Simulation summary

With r²SCAN ΔSCF, we obtain for a substitutional gallium impurity at the hafnium site in monoclinic HZO (Pc) (polar orthorhombic phase, Hf and Zr in alternate (001) planes, charge -1, atom: Hf with 7 O at 2.03 to 2.28 Å, 3.7 Å from the defect) (remark: such values missed their lab check, which had only other elements; the frozen core may make Hf's shifts 10 to 20% too large) a Hf 4f core-level shift (CLS) referenced to the ideal bulk crystal of -0.35 eV, an initial-state contribution to the Hf 4f core-level shift relative to the perfect crystal of -0.36 eV and a screening contribution to the Hf 4f binding-energy shift with respect to the pristine crystal of 0.01 eV.

Calculations on a Hf atom (bonded to 6 O at 2.01 to 2.81 Å; 2.0 Å from the defect's centre; 4.8 Å into the amorphous HfO2 from the interface) at an O vacancy (charge 0; 5.5 Å into the amorphous HfO2 from the interface) in a stack of amorphous HfO2 on amorphous SiO2 with r²SCAN ΔSCF on HSE06 geometries (remark: atoms' shifts narrowly missed their lab check; one small model of the interface; the frozen core made Hf's shifts 21% too large in test molecules) yield a Hf 4f binding energy shift relative to the average inside the defect-free amorphous HfO2 of -1.16 eV.